Calculated properties

1. CsO4I (space group I4_1/amd): r²SCAN formation energy from the elements -0.78 eV atom⁻¹
2. Zn2Ni3Si (space group R-3m): GGA-PBEsol formation energy from the elements -0.34 eV atom⁻¹